First-principles data

According to r²SCAN+rVV10, Cs3SeS4 (space group #1) has an elongation of the Wulff shape of 1.1, an equilibrium morphology flatness of 1.07, an area fraction of the dominant facet family in the Wulff shape of 15 % and an equilibrium crystal shape (ECS) sphericity Ψ of 0.94.